First-principles data

Within DFT-PBEsol, a 2D sheet of W2MoTe2S2Se2 is found to have a ΔE_mix vs. isostructural 2D W2MoS4Se2 and 2D W2MoTe4Se2 of 2.664 meV atom⁻¹.